crystal  symmetry  theory  electronic mean free path ℓ at T = 300 K calculated with r²SCAN [nm]
Zr6N  P-31m  phonons alone in r2SCAN, at 300 K  3.5
Ni$_3$RhSi$_4$  Pm  phonons alone in r2SCAN, at 300 K  5.7
MgAg$_3$Sn  Cmcm  phonons alone in r2SCAN, at 300 K  13.5
Ni2TaAl  Fm-3m  phonons alone in r2SCAN, at 300 K  2.2